{"compound": "ZrFe₃Co₂", "space_group": "Imm2, orthorhombic", "method": "GGA-PBEsol", "remark": "doubtful: the cell and its end members may not have kept one structure", "energy of mixing from ZrCo5 and ZrFe5 in the F-43m structure [meV/atom]": -19.81}